Calculated properties

Calculations on Pd2Ni3GeSi3 (Amm2, #38) (+3.6% shear strain between [010] and [100]) with DFT-PBEsol yield a density of states within about 0.2 eV of the Fermi level of 0.338 states/eV per atom, an energy relative to the unstrained cell of 3.142 meV/atom and a shear stress of 2.081 GPa. With hybrid DFT (HSE06), we obtain for HfCr3C2N2 (C2/m, #12) a volume of 9 Å³/atom. With DFT (r2SCAN), we obtain for MoCrPt6 (P4/mmm, #123) (+3% biaxial strain in the (100) plane) a volume of 16 Å³/atom. In the lab, Sr3Al2O6 (Pa-3) shows a band gap of 6.3 eV. With DFT-PBEsol, we obtain for Sr3Al2O6 (I4/mmm, #139) a calculated band gap of 2.1 eV. With OFR2, we obtain for Rb2TeAt6 (I4/m) (remark: doubtful) a hole mass (harmonic mean over directions) of 0.819 m_e. Calculations on C4H12CuN2O4 (P21/c, #14) (at 0.5 GPa) with HSE06+D3 (remark: doubtful: two programs disagree under rVV10) yield a mean electron mass of 4.95 m_e. Calculations on Ta2O5 (C2/m, #12) (+1.2% uniaxial strain along [100]) with SevenNet-l3i5 (machine-learned potential) yield an energy relative to the unstrained cell of 0.279 meV/atom and a uniaxial stress, positive in tension of 0.417 GPa. With DFT-PBEsol, we obtain for Cu2AuGaSe4 (I-42m, #121) (+2% biaxial strain in the (100) plane) an energy relative to the unstrained cell of 1.303 meV/atom and a mean in-plane stress, positive in tension of 0.595 GPa. With hybrid DFT (HSE06), we obtain for In3Al3P2As4 (P3m1, #156) (+1.5% biaxial strain in the (0001) plane, other dimensions held) a mean electron mass of 0.09 m_e. Calculations on YLa3O6 (R-3, #148) with DFT (r2SCAN) yield a mean electron mass of 0.62 m_e. Calculations on FeAsO4 (C2, #5) (on the lattice of FePO4) with mBEEF yield a net moment of 0.0 μB/atom. With DFT (r2SCAN), we obtain for SnGeSeTe (R-3m, #166) (R-3m order with 38% unlike pairs) an energy of formation of -0.2 eV/atom.